DFT results

the reaction CN* → C* + N* on Si-terminated hexagonal MoSi2(10-11) was studied in optB88-vdW//rev-vdW-DF2 (remark: not checked against measurements; the surface itself rearranges), where its reaction energy with each species adsorbed separately equals 0.02 eV.

the Langmuir–Hinshelwood step HF* + O* → OH* + F* on Si-terminated tetragonal WSi2(112) was studied in optB88-vdW//rev-vdW-DF2 (remark: not checked against measurements; the surface itself rearranges), where its reaction energy with each species adsorbed separately equals -1.95 eV.

the reaction Ti(Cp)* → Ti(cyclo[CCHCHCHCH])* + H* on Si-terminated TiSi(210) (axes b < c < a) was studied in rev-vdW-DF2 (remark: this method puts whole depositions too far uphill), where its reaction energy with each species adsorbed separately equals 0.20 eV.

cyclo[CH(SiI2)CHCHCHCH]* → Cp(ads) + SiI2* on the Ni/Si-terminated (111) surface of NiSi was studied in optB88-vdW//rev-vdW-DF2 (remark: not checked against measurements; the surface itself rearranges; a bond is so stretched that an adsorbate may be little more than its pieces), where its reaction energy with each species adsorbed separately equals -0.26 eV.

the reaction IrF3* → IrF2* + F* on Al/Ir-terminated IrAl(110) was studied in rev-vdW-DF2 (remark: this method puts whole depositions too far uphill), where its reaction energy with each species adsorbed separately equals -0.07 eV.

Within optB88-vdW//rev-vdW-DF2, the reaction Zr(CH3)* → Zr* + CH3* on Si-terminated ZrSi2(021) (axes c < a < b) (remark: this method puts whole depositions too far uphill) is found to have a reaction energy with each species adsorbed separately of -0.42 eV.

Within optB88-vdW//r²SCAN+rVV10, the reaction [C4H9O3P]H* + Ru(EtCp)2 → [C4H9O3P]Ru(EtCp)* + EtCpH (Ru(EtCp)2 = bis(ethylcyclopentadienyl)ruthenium) at a full inhibitor layer of butylphosphonic acid (bound by BuPO3H2 + H* → PC4H10O3* + H2; 5.1 per nm²), less one molecule per cell, on Si(100)-(2×1) with two H per dimer, one on each dimer atom (1.18 nm² supercell) (remark: not checked against measurements) is found to have a ΔEr for forming the adsorbed products from the non-interacting reactants of 1.36 eV and a reaction energy between isolated reactants and isolated products of 2.59 eV.

Within r²SCAN+rVV10//rev-vdW-DF2, the surface reaction CCCHCO_ads → CHCC_ads + CO_ads over Co(0001) (remark: not checked against measurements; its magnetic state may differ from rev-vdW-DF2's) is found to have a reaction energy with each species adsorbed separately of -0.25 eV.

Within rev-vdW-DF2//r²SCAN+rVV10, the reaction MoCl5 → MoCl4* + Cl* at a full inhibitor layer of 1,2,4-triazole (bound by triazole + OH* → C2H2N3* + H2O; 2.7 per nm²) on amorphous Al2O3 with 7.2 OH per 100 Å² of surface (1.11 nm² supercell) (remark: not checked against measurements; one patch of a glass that a learned potential made; the slab has a lower form) is found to have a ΔEr for forming the adsorbed products from the non-interacting reactants of -1.46 eV.

The reaction O-Hf(C5H5)(NMe2)2* + OH → O-Hf(C5H5)(NMe2)(OH)* + NMe2 (ligand's substitution by a radical; following O-H* + HfCp(NMe2)3 → O-Hf(C5H5)(NMe2)2* + HNMe2; the grafted Hf is bonded to two O of the surface) on hydroxylated monoclinic-phase HfO2 (-111), OH site density 2.3 per nm² terminal plus 2.3 per nm² bridging (1.31 nm² surface cell) was studied in ωB97M-V//r²SCAN+rVV10 (remark: not checked against measurements), where its energy of the separated products relative to the separated reactants equals -2.05 eV.

the decomposition of adsorbed SiCl3I to adsorbed SiCl3 and adsorbed I on silicon-terminated HfSi(210) (indexed with b < c < a) was studied in r²SCAN+rVV10//rev-vdW-DF2 (remark: not checked against measurements; an adsorbate has partly split), where its reaction energy with each species adsorbed separately equals -0.97 eV.

the loss of one H atom from adsorbed SiHF to the Rh(211) surface, leaving SiF* and H* was studied in r²SCAN+rVV10//rev-vdW-DF2 (remark: not checked against measurements; the slab's lower magnetic state isn't used), where its reaction energy with each species adsorbed separately equals -1.21 eV.